Simulation summary

Within r2SCAN, LaPt2Ge2 (space group P4/nmm) is found to have a calculated density of 11.50 g/cc, an energy above the convex hull of competing phases of 12 meV/atom, a cohesive energy of the solid of 5.64 eV/atom and a density of states at the Fermi level of 0.53 per eV per atom.